## Al2Pd6Ca3 (Im-3m)
r2SCAN meta-GGA results
average volume per atom: 19.5 Å^3/atom

## Ba3Sr2Ca4 (C2/m)
r2SCAN meta-GGA results
average volume per atom: 53.6 Å^3/atom

## NiAu5 (C2/m)
r2SCAN meta-GGA results
average volume per atom: 16.5 Å^3/atom

## chromium aluminum carbide MAX phase
r2SCAN meta-GGA results
average volume per atom: 11.3 Å^3/atom

## Ca4Mg (I4/m)
r2SCAN meta-GGA results
average volume per atom: 38.7 Å^3/atom

## GaInTi2 (P4/mmm)
r2SCAN meta-GGA results
average volume per atom: 17.2 Å^3/atom

## GaRh4Ti3 (Pmma)
r2SCAN meta-GGA results
average volume per atom: 14.4 Å^3/atom

## Cu5Y2Ba4O14 (Cm)
r2SCAN meta-GGA results
average volume per atom: 13.8 Å^3/atom

## Fe5Ti (Cmmm)
r2SCAN meta-GGA results
average volume per atom: 12.2 Å^3/atom

## Al2Ag3Zr2 (Cmmm)
r2SCAN meta-GGA results
average volume per atom: 18.4 Å^3/atom

## Fe3MoZr2 (R-3m)
r2SCAN meta-GGA results
average volume per atom: 15.7 Å^3/atom

## AcTl2CsI6 (R3)
r2SCAN+rVV10 results
average volume per atom: 51.1 Å^3/atom

## PuCm2O6 (P-3m1)
r2SCAN meta-GGA results
average volume per atom: 13.2 Å^3/atom

## GaGeS3 (C2/m)
r2SCAN+rVV10 results
average volume per atom: 21.7 Å^3/atom

## Lu6Cu23 (Fm-3m)
r2SCAN meta-GGA results
average volume per atom: 14.5 Å^3/atom

## ZnAu4Cu2 (I4/mmm)
r2SCAN meta-GGA results
average volume per atom: 16.3 Å^3/atom

## Ir2ZrY2 (Immm)
r2SCAN meta-GGA results
average volume per atom: 22.2 Å^3/atom

## Am3LaN4 (Cmmm)
r2SCAN meta-GGA results
average volume per atom: 16.3 Å^3/atom

## TlFr2AsCl6 (Fm-3m)
r2SCAN+rVV10 results
average volume per atom: 32.5 Å^3/atom

## ZnPtPdCa2 (Imm2)
r2SCAN meta-GGA results
average volume per atom: 21.0 Å^3/atom

## Ce6AmO12 (R-3)
r2SCAN+U results
average volume per atom: 15.5 Å^3/atom

## Ga2AuLa3 (P4/mmm)
r2SCAN meta-GGA results
average volume per atom: 26.9 Å^3/atom

## Ni2Pr7Si5 (Pnma)
r2SCAN meta-GGA results
average volume per atom: 24.6 Å^3/atom

## Au4MgLa2Ge3 (P-4m2)
r2SCAN meta-GGA results
average volume per atom: 21.3 Å^3/atom

## PdFeAs (P2_1/m)
r2SCAN meta-GGA results
average volume per atom: 14.6 Å^3/atom

## Mn5VTa4 (P4/mmm)
r2SCAN meta-GGA results
average volume per atom: 14.1 Å^3/atom

## Pd3ZnSb8 (R-3)
r2SCAN meta-GGA results
average volume per atom: 23.6 Å^3/atom

## SrMnO2Br (Cmcm)
r2SCAN+U results
average volume per atom: 19.6 Å^3/atom

## strontium disulfide (C2/c)
r2SCAN+rVV10 results
average volume per atom: 25.2 Å^3/atom

## AuCa4 (Fdd2)
r2SCAN meta-GGA results
average volume per atom: 38.4 Å^3/atom

## C7H7NS5 (P2_1/c)
r2SCAN+rVV10 results
average volume per atom: 13.3 Å^3/atom

## Au2Cu (C2/m)
r2SCAN meta-GGA results
average volume per atom: 15.6 Å^3/atom